Simulation summary

We ran r²SCAN on a (0001) slab of Hf4CS (P63/mmc, #194) and found that its E_surf is 1.62 J/m².
When a (211) slab of Mg2Pt (I4/mcm, #140) is calculated with r²SCAN, the E_surf is 1.23 J/m².
We ran PBE on a (0001) slab of Ba7Al10 (R-3m, #166) and found that its E_surf is 0.34 J/m².
When a (10-11) slab of SrCu2 (P6/mmm, #191) is calculated with PBE, the E_surf is 0.63 J/m².
When a (001) slab of RePt2 (I4/mmm, #139) is calculated with PBE, the E_surf is 1.62 J/m².
When a (110) slab of K2NiP (Cmcm, #63) is calculated with r²SCAN, the E_surf is 0.12 J/m².
We ran optB86b-vdW on a (0001) slab of Y2GeI2 (R-3m, #166) and found that its E_surf is 0.14 J/m².
When a (110) slab of Sr3Pb (Pm-3m, #221) is calculated with PBE, the E_surf is 0.35 J/m².
We ran r²SCAN on a (111) slab of CaLuPt2 (Fm-3m, #225) and found that its E_surf is 1.14 J/m².
When the (331) surface of Ba2Rh (Fm-3m) is calculated with r2SCAN+rVV10, the E_surf is 0.53 J/m².
When a (010) slab of La2Ni2Cd (Cmmm, #65) (NM calculation) is calculated with r2SCAN+rVV10, the E_surf is 1.01 J/m².
When a (20-21) slab of barium disilicide (P6/mmm, #191) is calculated with PBE, the E_surf is 0.47 J/m².